Calculated properties

transition-state theory on rev-vdW-DF2//r2SCAN+rVV10 run on clean (110) surface of molybdenum, reaction Mo(CO)6 → Mo(CO)5* + CO* at a full inhibitor layer of trimethoxy(phenyl)silane (bound by SiPh(OMe)3 → SiC9H13O3* + ½ H2; 1.3 per nm²), at a gas pressure of 10 Pa, in a 1.54 nm² simulation cell (remark: not checked against measurements; from a constrained structure, not a true saddle; with estimated vibrations) finished: common logarithm of the rate coefficient for the reverse process (per second) at 250 °C = 8.8, log10 of the reactive sticking coefficient at 250 °C = 0.0
transition-state theory on HSE06-D3(BJ)//r2SCAN+rVV10 run on amorphous HfO2 with 6.7 OH/nm², reaction O-[C5H13O2Si]* + Hf(OtBu)4 → O-Hf(OtBu)3* + [C5H13O2Si]OtBu* (Hf(OtBu)4 = tetrakis(tert-butoxo)hafnium) at a full inhibitor layer of trimethoxy(propyl)silane (bound by Si(nPr)(OMe)3 + H* → SiC5H13O2* + CH4O; 2.5 per nm²), at a gas pressure of 10 Pa, in a 1.19 nm² simulation cell (remark: not checked against measurements; a higher saddle may lie on the way; an unconfirmed saddle; one patch of a glass that a learned potential made; other bonds change too; with estimated vibrations) finished: common logarithm of the rate coefficient for the reverse process (per second) at 250 °C = 3.0
transition-state theory on optB88-vdW//r2SCAN+rVV10 run on clean (110) surface of tungsten, reaction Mo(PhEt)2 → C16H19Mo* + H* (by C-H scission; Mo(PhEt)2 = bis(ethylbenzene)molybdenum) at a full inhibitor layer of trimethoxy(propyl)silane (bound by Si(nPr)(OMe)3 → SiC5H13O2* + CH2O* + ½ H2; 2.0 per nm²), less one molecule per cell,, at a gas pressure of 10 Pa, in a 1.48 nm² simulation cell (remark: not checked against measurements; from a constrained structure, not a true saddle; the reference layer relaxed to a lower form; with estimated vibrations) finished: common logarithm of the rate coefficient for the reverse process (per second) at 250 °C = 7.6, log10 of the reactive sticking coefficient at 250 °C = 0.0
transition-state theory on optB88-vdW//r2SCAN+rVV10 run on pristine TiN(100), reaction RuCp2 → C10H9Ru* + H* (by C-H scission, on the surface's metal atoms; RuCp2 = bis(cyclopentadienyl)ruthenium) at a full inhibitor layer of bis(dimethylamino)dimethylsilane (bound by SiMe2(NMe2)2 → SiC4H12N* + C2H6N*; 1.1 per nm²), at a gas pressure of 10 Pa, in a 1.78 nm² simulation cell (remark: not checked against measurements; with estimated vibrations) finished: common logarithm of the rate coefficient for the reverse process (per second) at 250 °C = 3.4, log10 of the reactive sticking coefficient at 250 °C = -14.2
transition-state theory on optB88-vdW//r2SCAN+rVV10 run on clean (0001) surface of ruthenium, reaction Hf(NMe2)4 → C8H23HfN4* + H* (by C-H scission; Hf(NMe2)4 = tetrakis(dimethylamido)hafnium) at a full inhibitor layer of C6H6 (bound by C6H6 → C6H6*; 2.5 per nm²), less one molecule per cell,, at a gas pressure of 10 Pa, in a 1.57 nm² simulation cell (remark: not checked against measurements; an unconfirmed saddle; no path to this product was searched; the inhibitors move aside, over an unknown barrier; with estimated vibrations) finished: common logarithm of the rate coefficient for the reverse process (per second) at 250 °C = 2.4
transition-state theory on r2SCAN+rVV10 run on amorphous Al2O3 with 7.2 OH/nm², reaction O-H* + WOCl4 → O-WOCl3* + HCl, at a gas pressure of 10 Pa, in a 1.11 nm² simulation cell (remark: this method missed its lab check on sticking probabilities; a higher saddle may lie on the way; one patch of a glass that a learned potential made; other bonds change too; the slab has a lower form) finished: common logarithm of the rate coefficient for the reverse process (per second) at 250 °C = 8.4, log10 of the reactive sticking coefficient at 250 °C = 0.0